Calculated properties

Task: estimate the PBEsol on HSE06 geometries result for the Sc_Hf–N_O center in monoclinic HfO₂ (space group P2₁/c, #14) (charge -1, spin 1/2, on the O site with 4 Hf at a mean 2.20 Å, about C1 symmetry, nucleus: Hf with 6 O at 2.08 to 2.24 Å and 1 N at 2.19 Å, 2.19 Å from the atom with the most spin) (remark: this charge is never the stable one; the isotropic part lacks core polarization).
Answer: A_iso(¹⁷⁷Hf) -16.2 MHz and axial part (A∥ − A_iso)/2 of the ¹⁷⁷Hf hyperfine tensor -0.64 MHz

Q: What does rev-vdW-DF2 give for an ordered monolayer of the silanetriol C10H7F17O3Si (O-H* + R-Si(OH)3 → O-Si(OH)2R* + H2O, R = 1H,1H,2H,2H-perfluorodecyl) on 4H-SiC(0001) with one OH on every top-layer Si atom (coverage 3.49 molecules nm⁻², 2 per surface cell) (remark: this kind of calculation missed its lab check; on the hexagonally stacked one of this polytype's two terraces; such tilts were far too large; the silanes aren't cross-linked)?
A: The mean polar angle of the tail axes w.r.t. the surface normal is 19 degrees.

Q: What does DFT (r2SCAN) give for an In atom (bonded to 6 O; 3.35 Å from the defect) at interstitial H (charge -1; as a hydroxyl; nearest metals Zn at 2.4 Å, Zn at 2.5 Å, Zn at 2.6 Å, Zn at 2.8 Å and In at 3.3 Å) in amorphous indium zinc oxide with an atomic In:Zn ratio of 1:1 (remark: not checked against measurements; a learned potential made the glass; it may ionize in a larger cell; metals trap two of the electrons, and in HSE06 such forms are almost never as stable as charge +1; without the cell's charged background, about 0.2 eV higher per unit of positive charge; with the core hole its sign may differ)?
A: The initial-state In 1s core-level binding energy shift relative to the In average in the defect-free film is -0.05 eV and the initial-state In 1s core-level binding energy shift relative to the same atom in the defect-free structure is 0.06 eV.

Task: estimate the DD-r2SCAN result for the V_La–F_O center in rhombohedral LaAlO₃ (most stable geometry for each charge state) (remark: rough, as the host's stress is far from linear; not checked against measurements).
Answer: trace of the relaxation volume tensor for q = -2, EF at the VBM -0.5 Å³, V_rel (q = -2, EF = CBM) 2.2 Å³, change in formation energy per unit tensile biaxial strain in the (001) plane for charge state -2 with the Fermi level at the valence band maximum 80 meV/%, dE_f/dε for uniaxial stress ∥ [100] (ε > 0 in tension, q = -2, EF = E_VBM, min. over orientations) -42 meV/% and formation energy change per unit tensile strain under [100] uniaxial stress, highest value over orientations, q = -2, EF at the valence band maximum 49 meV/%

Q: What does DFT (r2SCAN) give for N migration along the hcp Ru (112̄2)[11̄00] symmetric tilt GB (remark: this method missed its lab check)?
A: The nitrogen interstitial migration energy in the [11̄00] direction is 1.07 eV and the nitrogen interstitial migration energy in the [112̄3̄] direction is 0.92 eV.

Task: estimate the PBEsol on HSE06 geometries result for Au on Si's site next to S on Si's site in diamond cubic Si (space group Fd-3m) (charge +1, spin 1, about C3v symmetry, nucleus: Si with 4 Si at 2.35 to 2.36 Å, 5.93 Å from the atom with the most spin, mean of 6 alike) (remark: the ground state is unsure; the isotropic part lacks core polarization).
Answer: Fermi-contact hyperfine coupling a for silicon-29 -11.2 MHz and ²⁹Si dipolar hyperfine coupling T (A∥ = a_iso + 2T) -2.24 MHz

Q: What does LDA + Kubo-Greenwood on PBEsol geometries give for Re randomly substituted for W in W (space group Im3̄m, #229) (6.0 defects per 100 lattice sites, static lattice, directionally averaged) (remark: spin-orbit coupling, which is left out, would probably raise it)?
A: The residual electrical resistivity is 2.7 uOhm cm and the specific residual resistivity of the defects ρ0/c is 0.45 μΩ cm per % of sites.

Q: What does DFT (r2SCAN) give for an O atom (bonded to 2 Ga and 1 Zn; 3.07 Å from the defect) at an O vacancy holding one H (charge +1; as H on metal; the missing O was bonded to 2 Ga and 1 Zn; nearest metals Ga at 1.8 Å, Ga at 2.7 Å, Zn at 3.0 Å, Zn at 3.5 Å and Ga at 3.6 Å) in amorphous gallium zinc oxide with an atomic Ga:Zn ratio of 1:1 (remark: such values missed their lab check; a learned potential made the glass)?
A: The nuclear quadrupole coupling constant C_Q of ¹⁷O is 5.45 MHz and the electric field gradient asymmetry parameter is 0.42.

Q: What does CCSD(T)//ωB97X-D3(BJ) give for the vapor-phase ligand metathesis of MoO₂I₂ with SiCl₄ giving MoO₂ClI and SiCl₃I (remark: not checked against measurements; its basis overbinds saddles with such heavy atoms, so the barrier is probably too low)?
A: The enthalpy barrier at 298 K with respect to the free reactants on the singlet potential energy surface is 128.7 kJ mol⁻¹.

Task: estimate the DFT (r2SCAN) result for Fe diffusion by exchange with a vacancy in PtAl₂ (space group Fm3̄m, #225) (replacing aluminum, with an aluminum-site vacancy as its partner).
Answer: q_Bader(Fe) at the transition state 0.61 e, magnetic moment of Fe at the transition state 3.14 μ_B, defect relaxation volume in the saddle-point configuration -4.9 Å³, minimum Fe-Pt distance at the transition state 2.52 angstrom and minimum Fe-Al distance at the transition state 2.83 angstrom

Task: estimate the HISS result for the V_O–Al_Ga center in β-Ga₂O₃ (CN(Ga site) = 6 O at 2.00 Å on average, CN(O site) = 3 Ga at 1.87 Å on average, total moment 1 μ_B in the +1 charge state and 0 μ_B in the 0 charge state, using the metastable structure of the +1 charge state) (remark: one charge is never the lowest (negative U); the pair isn't bound at some charges; the host also self-traps holes; such barriers missed their lab check, and real ones can be far lower).
Answer: hole capture barrier Eb (classical, CCD, initial charge state q = 0) 0.39 eV and non-radiative hole-capture barrier by Marcus theory, starting from charge state 0 0.23 eV

Task: estimate the hybrid DFT (HSE06) result for the point defect Hg_Ti in rutile TiO₂ (charge -1, spin 1/2, about Ci symmetry, nucleus: Hg with 6 O at 2.11 to 2.31 Å, part of the defect and with the most spin) (remark: this charge is never the stable one; the isotropic part lacks core polarization).
Answer: Fermi contact hyperfine coupling of ¹⁹⁹Hg -1482 MHz and anisotropic ¹⁹⁹Hg hyperfine constant b (A∥ = a + 2b) -135 MHz

Q: What does B3LYP-D4/C-PCM with no outer waters give for [WF₂(OH)₂(H₂O)₂] in aqueous solution (distorted octahedral, triplet)?
A: The length of the O–H bond to the most positive H atom is 0.973 angstrom, the vibrational zero-point energy is 210.6 kJ mol⁻¹ and the CN(W) is 6.

Task: estimate the HISS result for the point defect Tc_In in cubic In₂O₃ (In site in a shell of 6 O, mean radius 2.18 Å, charge states +2 and +1 with net moments of 2 μB and 3 μB respectively, the +2 state being metastable) (remark: such barriers missed their lab check, and real ones can be far lower).
Answer: classical barrier for electron capture at charge state +2 (configuration-coordinate diagram) 0.49 eV and activation barrier for capture of an electron at charge +2, Marcus model 0.55 eV

Q: What does BEEF-vdW on rev-vdW-DF2 geometries give for an ordered monolayer of the phosphonic acid C6H2F5O3P (R-PO(OH)2 → RPO3H* + H*, R = pentafluorophenyl, H* on a surface anion) on WO₃(001) (monoclinic, clean surface) (coverage 3.69 molecules nm⁻², 2 per surface cell) (remark: this kind of calculation missed its lab check; such changes were mostly too negative; protons moved, so the layer isn't quite the equation's product)?
A: The surface-dipole contribution to the work function change on coating (vacuum-level step, no band bending) is -0.52 eV.

Task: estimate the DFT (r2SCAN) result for the V_O–Mg_Si center in low quartz (SiO₂) (overall spin moment 0 μB when the defect charge is +2, 1 μB when it is +1, metastable arrangement when it is +1) (remark: it has rearranged away from the named sites; an unsure charge correction; this method missed its lab check).
Answer: ε(2+/+) − Ev 0.66 eV and Ec − ε(2+/+) 5.95 eV

Task: estimate the r2SCAN+rVV10 result for the reaction AlCH3(g) + H* → AlH(CH3)* (insertion in a surface bond) at a surface N atom on H-covered GaN(000-1) (H on three top atoms in four, 1.05 nm² cell).
Answer: length of the newly formed Al-N bond in the product 2.00 angstrom and length of the newly formed Al-H bond in the product 1.62 angstrom

Q: What does r2SCAN with semicore states give for an O atom (bonded to 2 Ga and 1 Zn at 1.83 to 2.07 Å) in a-In–Ga–Zn–O with cation ratio In:Ga:Zn = 1:4:1 (melt-quench model no. 3, without defects) (remark: such values missed their lab check; a learned potential made the glass)?
A: The nuclear quadrupole coupling constant C_Q of ¹⁷O is 5.94 MHz.

Task: estimate the r2SCAN+rVV10 result for the reaction Hf(OCH3)2* + F* + CH3OH(g) → Hf(OCH3)3* + HF(g) at a top Hf atom (originally bonded to 6 F) on HfF4(-111) (1.78 nm² cell) (remark: not checked against measurements; a state may be metastable).
Answer: ligand-uptake reaction energy 0.29 eV

Q: What does r2SCAN with semicore states give for a Ga atom (bonded to 4 O at 1.81 to 1.87 Å) (the 3rd highest in coupling of 3 such) in a-In–Ga–Zn–O with cation ratio In:Ga:Zn = 2:3:1 (melt-quench model no. 7, without defects) (remark: such values missed their lab check; a learned potential made the glass; the sign means little, as η is near 1)?
A: The ⁷¹Ga quadrupole coupling constant (C_Q) is -12.3 MHz.

Task: estimate the r2SCAN + T-matrix result for the point defect Bi_Zn in ZnO (defect charge of +1) (remark: not checked against measurements; the defect's scattering is probably a little low; a charged defect's resonance can depend on the cell's size).
Answer: first (lowest) phonon-scattering resonance frequency, from phase shifts, whether sharp or broad 1.4 THz

Q: What does optB88-vdW//rev-vdW-DF2 give for MoF6 adsorbed on Mo(321) precovered with 5.4 Al per nm² (1.11 nm² cell) (remark: the same calculation in rev-vdW-DF2 missed its lab check on clean surfaces)?
A: The adsorption energy (negative values indicate binding) is -3.54 eV.

Task: estimate the hybrid DFT (HSE06) result for Mg on Ga's site with added H near the interface of SiO2 on the polar faces of GaN (3.5 Å into the GaN from interface 1, the Ga face, (0001), of GaN against SiO2) (remark: one site in one model; not checked against measurements).
Answer: hydrogen binding energy (positive when bound, relative to the free atom) for a charge-conserving reaction at q = 0 4.11 eV, energy cost of removing the bound H as a free atom with the Fermi energy at the valence band edge Ev of GaN 4.03 eV, H binding energy relative to the gas-phase atom (positive when bound, EF midway between the VBM and CBM of GaN) 2.42 eV and H removal energy referenced to the free atom at EF = Ev + Eg of GaN (positive if bound) 0.82 eV

Q: What does r2SCAN+rVV10 give for β-Si3N4(10-10) with 4.5 NH2 and 4.5 NH per nm², after replacing 0.8 NH2 per nm² by Br (1.32 nm² cell)?
A: The Ev of the slab's upper half relative to E_vac is -5.15 eV and the vacuum-referenced CBM projected on the upper half of the slab is -0.88 eV.